Computed values

Formula  Symmetry  System  Theory  Remark  Result
InGa3N4  Cm  V on Ga's site, site 2a at 0.5 0 0.5  r²SCAN with HSE06 band edges  -  number of singly occupied orbitals in the +2 charge state 0.00; number of singly occupied orbitals in the +1 charge state 1; number of singly occupied orbitals in the 0 charge state 2
Pb₂ZrTiO₆ (PZT 50/50)  R3m  zirconium-on-titanium antisite defect  r²SCAN with HSE06 band edges  -  number of singly occupied orbitals in the +1 charge state 1; number of singly occupied orbitals in the 0 charge state 0.00
Pb₅Zr₄TiO₁₅ (PZT 80/20)  Cm  titanium-site vacancy  r²SCAN with HSE06 band edges  further charges may be stable  number of singly occupied orbitals in the +1 charge state 1; number of singly occupied orbitals in the 0 charge state 2; number of singly occupied orbitals in the -4 charge state 0.00
α-silicon nitride  P31c  interstitial tantalum atom  r²SCAN with HSE06 band edges  further charges may be stable  number of singly occupied orbitals in the +4 charge state 1; number of singly occupied orbitals in the +3 charge state 2; number of singly occupied orbitals in the +2 charge state 1; number of singly occupied orbitals in the +1 charge state 0.00; number of singly occupied orbitals in the -1 charge state 0.00; number of singly occupied orbitals in the -3 charge state 0.00
Ag₂Zr(SeO₃)₂F₂  Cmce  zirconium-site vacancy  r²SCAN with HSE06 band edges  further charges may be stable  number of singly occupied orbitals in the -2 charge state 0.00; number of singly occupied orbitals in the -3 charge state 1; number of singly occupied orbitals in the -4 charge state 0.00
Zn₄BeS₅  I4̄m2  lithium replacing zinc, crystallographic site 4e, x/a = 0, y/b = 0, z/c = 0.2  r²SCAN with HSE06 band edges  further charges may be stable  number of singly occupied orbitals in the 0 charge state 1; number of singly occupied orbitals in the -1 charge state 0.00
La₃YO₆  R3̄  oxygen-site vacancy, 18f site at (0.03, 0.21, 0.41)  r²SCAN with HSE06 band edges  further charges may be stable  number of singly occupied orbitals in the +2 charge state 0.00; number of singly occupied orbitals in the +1 charge state 1; number of singly occupied orbitals in the 0 charge state 0.00
LiMg₄Os₂H₁₃  P6₃/mmc  osmium-on-magnesium antisite defect, crystallographic site 4e, x/a = 0, y/b = 0, z/c = 0.15  r²SCAN with HSE06 band edges  further charges may be stable  number of singly occupied orbitals in the -4 charge state 0.00
orthorhombic SrSnO3  Pnma  Li on Sr's site  r²SCAN with HSE06 band edges  -  number of singly occupied orbitals in the +1 charge state 0.00; number of singly occupied orbitals in the 0 charge state 1; number of singly occupied orbitals in the -1 charge state 0.00
ABW-type RbAlSiO₄  -  titanium replacing aluminum  r²SCAN with HSE06 band edges  -  number of singly occupied orbitals in the +1 charge state 0.00; number of singly occupied orbitals in the 0 charge state 1
Ba3Sn2O7  I4/mmm  K on Ba's site, site 4e at 0 0 0.19  r²SCAN with HSE06 band edges  further charges may be stable  number of singly occupied orbitals in the 0 charge state 1; number of singly occupied orbitals in the -1 charge state 0.00
PtS₂ (platinum disulfide)  R3̄m  interstitial platinum  r²SCAN+rVV10 with HSE06 band edges  -  number of singly occupied orbitals in the +2 charge state 0.00; number of singly occupied orbitals in the +1 charge state 1; number of singly occupied orbitals in the 0 charge state 0.00
Cu₂CdSiTeSe₃  Cm  phosphorus replacing silicon  r²SCAN with HSE06 band edges  -  number of singly occupied orbitals in the +1 charge state 0.00; number of singly occupied orbitals in the 0 charge state 1; number of singly occupied orbitals in the -1 charge state 0.00
Ca₂Zr₃O₈  C2/m  zirconium-on-calcium antisite defect  r²SCAN with HSE06 band edges  further charges may be stable  number of singly occupied orbitals in the +2 charge state 0.00; number of singly occupied orbitals in the +1 charge state 1
wolframite-type gallium tantalate  -  vanadium replacing tantalum  r²SCAN with HSE06 band edges  further charges may be stable  number of singly occupied orbitals in the -2 charge state 2; number of singly occupied orbitals in the -3 charge state 3
PdGeS₃  C2/m  aluminum replacing germanium  r²SCAN+rVV10 with HSE06 band edges  -  number of singly occupied orbitals in the 0 charge state 1; number of singly occupied orbitals in the -1 charge state 0.00